Computed values

- Mg32MnPt16Sn15 in Fmm2, #42: DFT (PBEsol) (remark: the magnetic order is undecided) magnetic moment 0.07 μB/atom
- AgCuCdSiS4 in Pc, #7: r2SCAN meta-GGA magnetic moment 0.00 μB/atom
- SiSe2 (silicon diselenide) in P4_2/nmc, #137: HSE06+D3 magnetic moment 0.00 μB/atom
- Hf7MoO16 in P1, #1: r2SCAN meta-GGA (remark: the magnetic order is undecided) magnetic moment 0.08 μB/atom
- La2TeI2 in R-3m, #166: r²SCAN+rVV10 magnetic moment 0.00 μB/atom
- MnSn15Te16 in Im-3m, #229: r²SCAN+rVV10 magnetic moment 0.00 μB/atom
- AuScW2O8 in P2/c, #13: r2SCAN meta-GGA magnetic moment 0.00 μB/atom
- orthorhombic Y2TiO5 in Pnma, #62: HSEsol magnetic moment 0.00 μB/atom
- Rb2InGe4As7 in Pmn2_1, #31: r²SCAN+rVV10 magnetic moment 0.00 μB/atom
- HfPS in Immm, #71: r²SCAN+rVV10 magnetic moment 0.00 μB/atom
- La4Rh7Bi6 in Im-3m, #229: r2SCAN meta-GGA magnetic moment 0.00 μB/atom
- Cu5Ge2 in Cmcm, #63: r2SCAN meta-GGA magnetic moment 0.00 μB/atom
- CaNi5Si3 in Cmcm, #63: r2SCAN meta-GGA magnetic moment 0.00 μB/atom
- K3Au3Br8 in C2/c, #15: r²SCAN+rVV10 magnetic moment 0.00 μB/atom
- Lu5Pb3 in P6_3/mcm, #193: r2SCAN meta-GGA magnetic moment 0.00 μB/atom
- gamma-trititanium pentoxide: r²SCAN+U (remark: the magnetic order is undecided) magnetic moment 0.25 μB/atom
- GdPd2Ga in Pnma, #62: r2SCAN meta-GGA (remark: the magnetic order is undecided) magnetic moment 1.83 μB/atom
- HfMoSb4 in Cm, #8: HSE06+D3 magnetic moment 0.00 μB/atom
- Ga2Te5 (digallium pentatelluride) in I4/m, #87: r2SCAN meta-GGA magnetic moment 0.00 μB/atom
- V6Mo5Ir in Immm, #71: r2SCAN meta-GGA magnetic moment 0.00 μB/atom
- Al2Hf5N3 in R-3m, #166: r²SCAN+rVV10 magnetic moment 0.00 μB/atom
- CuInSnS4 in Imma: r²SCAN+rVV10 magnetic moment 0.00 μB/atom
- Ba24CrTe15O72 in P3m1, #156: r2SCAN meta-GGA magnetic moment 0.00 μB/atom
- Hf7Sn(CN2)16 in C2, #5: r²SCANh magnetic moment 0.00 μB/atom